First-principles data

gas-phase dissociative electron attachment e⁻ + Ge(OH)(acac) → Ge(OH) + acac⁻, acac: acetylacetonato by ωB97M-V//ωB97X-D3(BJ) (remark: not checked against measurements) → thermochemical onset at 0 K 1.34 eV
gas-phase dipolar dissociation GeCl3(OAc) + e⁻ → GeCl3⁻ + OAc⁺ (rearranged) + e⁻ by ωB97M-V//ωB97X-D3(BJ) (remark: not checked against measurements) → thermochemical onset at 0 K 7.53 eV